{"formula": "tetragonal MoNiCu2", "sg": "P4mm, tetragonal", "xc": "GGA-PBEsol", "remark": "doubtful: the average over energy may be far from the value at the Fermi level itself, and can even change the other way", "electronic density of states near the Fermi level (within about 0.2 eV) [states/eV per atom]": 0.685}
{"formula": "monoclinic ScY2AlO6", "sg": "C2/m, monoclinic", "xc": "r2SCAN+D3(BJ)-ATM", "computed Eg [eV]": 4.86}
{"formula": "FeIr7", "sg": "Fm-3m", "xc": "DFT-LDA", "remark": "not the ground state; doubtful", "atomic volume [Å³/atom]": 13.5}
{"formula": "monoclinic wolframite ScNbO4", "case": "[001] axis strained uniaxially by +1%", "xc": "GGA-PBEsol", "static εr": 27.5}
{"formula": "triclinic ZnTlAlSe3Te", "sg": "P1, triclinic", "case": "(001)-plane biaxial strain: -1%", "xc": "HSE", "cell length a [angstrom]": 5.660, "b lattice parameter [angstrom]": 5.685, "unit-cell parameter c [angstrom]": 7.135, "crystallographic density Dx [g/cm³]": 5.654, "mean nearest-neighbour (NN) spacing [angstrom]": 2.487, "shortest Se–neighbor distance in the first coordination shell [angstrom]": 2.402}
{"formula": "orthorhombic Ca4NSbTe", "sg": "Cmcm, orthorhombic", "xc": "GGA-PBEsol", "CBM effective mass [mₑ]": 0.28}
{"formula": "rhombohedral BiTlF6", "sg": "R-3, rhombohedral", "case": "biaxially strained by +2.4% in the (10-10) plane, cell otherwise fixed", "xc": "HSE", "computed Eg [eV]": 3.46}
{"formula": "rhombohedral Cs2RbMg3H9", "sg": "R-3m, rhombohedral", "case": "[11-20] axis strained uniaxially by -3%", "xc": "GGA-PBEsol", "atomic volume [Å³/atom]": 15.3}
{"formula": "orthorhombic Li4AuNI2", "sg": "Immm, orthorhombic", "xc": "PBEsol+U", "remark": "doubtful", "hole eff. mass (directional harmonic avg.) [mₑ]": 0.706}
{"formula": "rhombohedral CaYIrRh3", "sg": "R3m, rhombohedral", "case": "+1.2% shear deformation between [0001] and [1-100]", "xc": "LAK", "electronic density of states near the Fermi level (within about 0.2 eV) [states/eV per atom]": 0.777}
{"formula": "wurtzite-derived Mg2SbN3", "sg": "Cmc21", "case": "-1.6% uniaxial strain along [001]", "xc": "GGA-PBEsol", "remark": "without LO-TO splitting", "highest optical phonon frequency at Γ [cm-1]": 736}
{"formula": "trigonal As5P3", "sg": "P3m1, trigonal", "case": "[11-20] axis strained uniaxially by +3%", "xc": "HSE06+D3(BJ)", "computed Eg [eV]": 0.00}
{"formula": "wurtz-stannite Cu2ZnSiS4", "case": "2.5 GPa", "xc": "r²SCAN", "wavenumber of the lowest-lying optical phonon at the Brillouin zone centre (negative if imaginary) [cm-1]": 64.16, "ε∞ (isotropic average)": 6.737, "zero-frequency electronic refractive index (directional average)": 2.595}
{"formula": "Ti6IrBi", "sg": "Pm-3", "case": "+0.5% biaxial strain in the (001) plane", "xc": "GGA-PBEsol", "remark": "without LO-TO splitting", "highest optical phonon frequency at Γ [cm-1]": 308}
{"formula": "tetragonal scheelite BiVO4", "case": "biaxially strained by +3% in the (110) plane, cell otherwise fixed", "xc": "GGA-PBEsol", "energy relative to the unstrained structure [meV atom⁻¹]": 18.88, "mean in-plane normal stress in the tension-positive convention [GPa]": 6.369}
{"formula": "CsTlCu2Br3Cl", "sg": "P1", "xc": "HSE", "ΔHf [eV atom⁻¹]": -1.04}
{"formula": "tetragonal NaCd2GaSe4", "sg": "I-42m, tetragonal", "xc": "PET-MAD-S 1.6 (machine-learned potential)", "atomic volume [Å³/atom]": 27.8}
{"formula": "monoclinic Li2CS3", "sg": "P2_1/m, monoclinic", "xc": "rVV10", "wavenumber of the lowest-lying optical phonon at the Brillouin zone centre (negative if imaginary) [cm-1]": 48.75}
{"formula": "rhombohedral SrCaTe2", "sg": "R-3m, rhombohedral", "xc": "DFT-LDA", "atomic volume [Å³/atom]": 32.3}
{"formula": "monoclinic Ge2STe", "sg": "Cm, monoclinic", "case": "(001)-plane biaxial strain: -1%", "xc": "HSE", "atomic volume [Å³/atom]": 24.2}
{"formula": "In4AsP3", "sg": "Pm-3m", "case": "+1% uniaxial strain along [110]", "xc": "r²SCAN", "crystallographic density Dx [g/cm³]": 6.083, "mean nearest-neighbour (NN) spacing [angstrom]": 2.769, "shortest In–neighbor distance in the first coordination shell [angstrom]": 2.769, "d_max from In to its first coordination shell [angstrom]": 2.780, "average transverse strain [%]": -0.304}
{"formula": "orthorhombic Nb2Cu3", "sg": "Immm, orthorhombic", "xc": "GGA-PBEsol", "remark": "without LO-TO splitting", "highest optical phonon frequency at Γ [cm-1]": 232}
{"formula": "Ca2ZnH3O3F3", "sg": "Cm", "xc": "r²SCAN", "CBM effective mass [mₑ]": 0.54}
{"formula": "TiPtCuIn", "sg": "F-43m", "xc": "GGA-PBEsol", "wavenumber of the lowest-lying optical phonon at the Brillouin zone centre (negative if imaginary) [cm-1]": 96.67}
{"formula": "MoPt2Co", "sg": "P4/mmm", "xc": "HSE", "remark": "doubtful: differences from other cells or methods may come from unequal k-meshes, smearings or other settings", "G_Hill [GPa]": 124.3, "E_Hill [GPa]": 316.2, "elastic constant C11 [GPa]": 515.4, "elastic constant C12 [GPa]": 50.00, "elastic constant C13 [GPa]": 145.9, "elastic constant C33 [GPa]": 368.6}
{"formula": "cubic SrAlF6", "sg": "Fm-3m, cubic", "case": "at the lattice parameters of CaAlF6", "xc": "DFT-LDA", "remark": "without LO-TO splitting", "highest optical phonon frequency at Γ [cm-1]": 756}
{"formula": "triclinic Mg3Zn3S2Te4", "sg": "P1, triclinic", "xc": "HSE", "crystallographic density Dx [g/cm³]": 4.224, "mean nearest-neighbour (NN) spacing [angstrom]": 2.501, "cell length a [angstrom]": 7.366, "b lattice parameter [angstrom]": 7.366, "unit-cell parameter c [angstrom]": 7.443, "average distance from Zn to its 4 nearest neighbors [angstrom]": 2.567}
{"formula": "orthorhombic Mg5Au3", "sg": "Cmmm, orthorhombic", "xc": "r2SCAN+SOC", "electronic density of states near the Fermi level (within about 0.2 eV) [states/eV per atom]": 0.274}
{"formula": "orthorhombic CaH4O2BrCl", "sg": "Imm2, orthorhombic", "xc": "MACE-MPA-0 (machine-learned potential)", "ΔHf [eV atom⁻¹]": -1.62}
{"formula": "orthorhombic HfPd", "sg": "Cmcm, orthorhombic", "xc": "AM05", "atomic volume [Å³/atom]": 17.9}
{"formula": "CsRbCaBr4", "sg": "I4mm", "xc": "r²SCAN", "computed Eg [eV]": 4.90}
{"formula": "rhombohedral PbSnS2", "sg": "R-3m, rhombohedral", "case": "(0001)-plane biaxial strain: +1.5%", "xc": "MS1", "atomic volume [Å³/atom]": 26.1}